We ran HSE06+D3(BJ) on Nb2ReS4Se2 in P3m1, no. 156 and found that its N(E) within ~0.2 eV of EF is 0.402 states/eV per atom and its largest local magnetic moment (spin contribution) is 0.825 Bohr magnetons. We ran SCAN on Nb3V intermetallic in Cmcm, no. 63 and found that its N(E) within ~0.2 eV of EF is 1.428 states/eV per atom. When Ga4NPAs2 in P3m1, no. 156 is calculated with r2SCAN meta-GGA, the N(E) within ~0.2 eV of EF is 0.057 states/eV per atom. We ran DFT (PBEsol) on Ni5Sn intermetallic in Cmmm, no. 65 and found that its N(E) within ~0.2 eV of EF is 1.408 states/eV per atom. When the barium gallium selenide Ba2GaSe in Cmcm, no. 63 is calculated with r2SCAN meta-GGA, the N(E) within ~0.2 eV of EF is 0.628 states/eV per atom. When Co2Pd3Fe intermetallic in Pmm2, no. 25 (-1% uniaxial strain along [001]) is calculated with AM05, the N(E) within ~0.2 eV of EF is 1.004 states/eV per atom, the spin polarisation in the vicinity of the Fermi level is -72.80 % and the largest local magnetic moment (spin contribution) is 2.930 Bohr magnetons. We ran DFT-LDA on MAX-phase Ti2GaN (+2.25% uniaxial strain along [0001], other dimensions held) and found that its N(E) within ~0.2 eV of EF is 0.425 states/eV per atom. We ran r2SCAN meta-GGA on CoPd3Fe3 in R3m and found that its N(E) within ~0.2 eV of EF is 0.754 states/eV per atom, its spin polarisation in the vicinity of the Fermi level is -65.74 % and its largest local magnetic moment (spin contribution) is 3.250 Bohr magnetons.